Simulation summary

| Crystal | Space group | Case | experiment | Functional | Remark | Calculated minimum direct energy gap [eV] |
|---|---|---|---|---|---|---|
| TeAsCl | P3m1 | - | - | HSE06+D3 | - | 1.818 |
| Mg2Zn2S3Te | Amm2 | -3.6% uniaxial strain along [010] | - | r2SCAN+D3(BJ) | - | 1.622 |
| geikielite (magnesium metatitanate) | - | ε_[1$\bar{1}$00] = -1.2%, uniaxial | unstrained MgTiO3 (R-3): band gap 3.7 eV (298 K) | DD-PBE0 | - | 5.851 |
| Sc6AlN7 | R-3 | - | - | HSE06 | - | 2.417 |
| ScSb3Se4Te2 | Cm | - | - | HSE06+D3(BJ) | - | 1.079 |
| Sn$_6$S$_2$SeTe$_3$ | C2/m | with the lattice vectors of Pb$_6$S$_2$SeTe$_3$ | - | r2SCAN | doubtful: the gap is so narrow that the bands may be crossed or inverted | 0.163 |
| Rb$_2$LiIrBr$_6$ | P$\bar{3}$m1 | (11$\bar{2}$0) plane strained biaxially by +1.2% | - | PBEsol | - | 1.653 |
| Sc$_2$Cu$_2$S$_2$TeSe | Cm | - | - | DD-RSH-CAM | - | 1.530 |